Crystal & Space group & Theory & Cell length a [Å] & b-axis lattice constant [Å] & Unit-cell parameter c [Å] & Mass density [g/cm^3] & Nearest-neighbor distance averaged over all atoms [Å] \\
\hline
MnFe4Pt3Ni4 & Pmmm & r2SCAN meta-GGA & 3.641 & 3.728 & 11.25 & 11.95 & 2.574 \\